| Formula | Space group | System | Functional | Remark | Result |
|---|---|---|---|---|---|
| MnPt7Ge2 | I4/mmm | - | GGA-PBEsol | - | mean atomic volume 15.7 Å3/atom |
| monoclinic Zr5SeS3 | No. 8 | - | MACE-MPA-0 (machine-learned potential) | - | mean atomic volume 20.9 Å3/atom |
| ilmenite-type lithium niobate | No. 148 | indium atom occupying a niobium lattice site (In_Nb), substituted fraction x = 1/8 | r2SCAN+D3(BJ)-ATM | - | energy of substitution 9.30 eV |
| monoclinic thallium metaphosphate (TlPO3) | No. 14 | - | SevenNet-0 (machine-learned potential) | - | mean atomic volume 17.6 Å3/atom |
| γ′-Ni3Al | Pm-3m | (311) surface, 6.4 Å film | MEAM (force field) | - | E_surf 2.08 J m-2 |
| La2Zn3Ag5 | C2 | - | SOGGA | doubtful: the cell and its end members may not have kept one structure | energy relative to the composition-weighted average of LaZn4 and LaAg4 in their Cmcm forms -7.529 meV per atom |
| orthorhombic RhCu2Al4 | No. 65 | neutral copper antisite on the rhodium site (Cu_Rh), 42 atoms per supercell | r2SCAN meta-GGA | - | average outward displacement of the defect's nearest neighbors 0.004 angstrom; maximum host-atom displacement 0.042 angstrom |
| orthorhombic HfTa3C4 | No. 65 | neutral vacant tantalum site (Va_Ta) (site 1 of 2), 32-atom host supercell, chemical potentials taken from the elemental phases | MACE-MPA-0 (machine-learned potential) | - | energy of formation 4.65 eV |